Q: What does r2SCAN give for Ti2IrAl5 (C2/m)?
A: The bulk modulus B_0 is 140 GPa.

Q: What does vdW-DF2 give for LaAuCdAs2 (P3m1, trigonal)?
A: The bulk modulus B_0 is 41 GPa.

Q: What does SevenNet-l3i5 (machine-learned potential) give for Ca2LaYCu2Se6 (Pm)?
A: The bulk modulus B_0 is 47 GPa.

Task: estimate the PBEsol result for ScAlBr6 (Fm-3m).
Answer: bulk modulus B_0 39 GPa

Task: estimate the PBEsol result for Mo2IrCu2Pt3 (Pmm2, orthorhombic).
Answer: bulk modulus B_0 272 GPa

Q: What does MACE-MPA-0 (machine-learned potential) give for NpPt2Ge2 (I4/mmm, tetragonal) (remark: not the ground state)?
A: The bulk modulus B_0 is 120 GPa.

Q: What does r²SCAN+D3(BJ) give for TaNb5C3Te6 (Cm) (on the lattice of TaNb5C3Se6) (remark: doubtful: a control may not isolate what it is meant to, or may not be quite as described)?
A: The bulk modulus B_0 is 158 GPa.

Q: What does r2SCAN give for Ag2CdSnSe2Te2 (C2, monoclinic)?
A: The bulk modulus B_0 is 45 GPa.

Q: What does r2SCAN give for CaPtP6 (C2/m, monoclinic)?
A: The bulk modulus B_0 is 52 GPa.

Q: What does MACE-MPA-0 (machine-learned potential) give for Pt5Ni7 (Pmmm, orthorhombic)?
A: The bulk modulus B_0 is 221 GPa.

Task: estimate the SevenNet-l3i5 (machine-learned potential) result for Ir3Cu7 (Cm, monoclinic).
Answer: bulk modulus B_0 163 GPa

Q: What does HSEsol give for Zr6RuGa2 (P-62m, hexagonal)?
A: The bulk modulus B_0 is 123 GPa.

Q: What does PBEsol give for TiMoCo (Imm2, orthorhombic)?
A: The bulk modulus B_0 is 214 GPa.

Task: estimate the r2SCAN result for Ta3Fe (Pm-3n).
Answer: bulk modulus B_0 228 GPa

Q: What does r2SCAN give for CdS (R3m, rhombohedral)?
A: The bulk modulus B_0 is 60 GPa.
Experimentally, CdS (greenockite, P63mc) has a bulk modulus of 60.7 GPa (single crystal, 298 K, adiabatic, constant electric field).

Q: What does SevenNet-0 (machine-learned potential) give for Ta8Nb2MnMo (I4/mmm)?
A: The bulk modulus B_0 is 213 GPa.